Q: What does MACE-MPA-0 (machine-learned potential) give for LaRh2O6 (P-31m)?
A: The bulk modulus is 133 GPa.

Task: estimate the DFT-r2SCAN result for Mn5Ni (P-62m).
Answer: bulk modulus 302 GPa

Task: estimate the PET-OMAD-S (machine-learned potential) result for TaNb7N12 (Pm).
Answer: bulk modulus 311 GPa

Task: estimate the DFT-PBEsol result for Nb5Cr (Cmmm).
Answer: bulk modulus 190 GPa

Q: What does DFT-r2SCAN give for CsRbO (R3m) (remark: doubtful: it relaxed to a cell whose proportions differ from the given one's by over 8%)?
A: The bulk modulus is 9 GPa.

Task: estimate the MACE-MPA-0 (machine-learned potential) result for La12PdAuIn4 (P-62m).
Answer: bulk modulus 29 GPa

Q: What does EAM (force field) give for Co4Pt5Ni4 (I4/m)?
A: The bulk modulus is 202 GPa.

Q: What does DFT-r2SCAN give for Sr4Cu4Si7Ge (Cm)?
A: The bulk modulus is 75 GPa.

Task: estimate the DFT-PBEsol result for Co3Ga2Ge2 (Immm).
Answer: bulk modulus 161 GPa

Q: What does PET-OMat-S (machine-learned potential) give for Cd2HgSeTe2 (Cmc21)?
A: The bulk modulus is 37 GPa.

Task: estimate the DFT-PBEsol result for Ta2WGe6 (C222).
Answer: bulk modulus 173 GPa

Q: What does DFT-HSE06 give for MgAl2SnAs4 (I-42m)?
A: The bulk modulus is 65 GPa.

Q: What does HSE06+D3 give for Sb2TeSeBr2 (Pm)?
A: The bulk modulus is 18 GPa.

Q: What does DFT-r2SCAN give for Nb6InS8 (P3)?
A: The bulk modulus is 99 GPa.

Q: What does DFT-PBEsol give for HfZr2Ga2 (P4/mbm)?
A: The bulk modulus is 125 GPa.

Q: What does SevenNet-0 (machine-learned potential) give for LaYMg6 (P4/mmm)?
A: The bulk modulus is 38 GPa.

Task: estimate the DFT-PBEsol result for FeCo4Pt (P6/mmm).
Answer: bulk modulus 233 GPa

Q: What does SevenNet-l3i5 (machine-learned potential) give for BaSrBi2NiTe2O12 (R3)?
A: The bulk modulus is 77 GPa.

Task: estimate the DFT-PBEsol result for MgIn2Ga (I-4m2).
Answer: bulk modulus 48 GPa

Task: estimate the DFT-PBEsol result for Be3CuS4 (P-43m).
Answer: bulk modulus 95 GPa

Task: estimate the EAM (force field) result for B2 MoW (Pm-3m).
Answer: bulk modulus 295 GPa

Task: estimate the DFT-PBEsol result for MoIr5 (C2/m).
Answer: bulk modulus 372 GPa

Q: What does DFT-HSE06 give for La8As5P (I-4)?
A: The bulk modulus is 66 GPa.

Task: estimate the DFT-PBEsol result for TaVGe (Pnma).
Answer: bulk modulus 210 GPa

Task: estimate the rVV10 result for SnBiSbTe4 (P2/m).
Answer: bulk modulus 35 GPa

Task: estimate the MEAM (force field) result for Fe2CoNi5 (Cmmm).
Answer: bulk modulus 192 GPa

Q: What does PET-OMat-S (machine-learned potential) give for SnSi3C (R3m)?
A: The bulk modulus is 84 GPa.

Q: What does MACE-MPA-0 (machine-learned potential) give for Ni2ZnSn3Pb (Cm)?
A: The bulk modulus is 66 GPa.

Q: What does SevenNet-l3i5 (machine-learned potential) give for BaPtO3 (barium platinate) (P63mc)?
A: The bulk modulus is 62 GPa.

Task: estimate the DFT-HSE06 result for NbVInC (P-3m1).
Answer: bulk modulus 164 GPa

Task: estimate the DFT-r2SCAN result for NaAgC2 (P4/mmm).
Answer: bulk modulus 42 GPa

Task: estimate the PET-OMAD-S (machine-learned potential) result for GaAl2P3 (Cc).
Answer: bulk modulus 81 GPa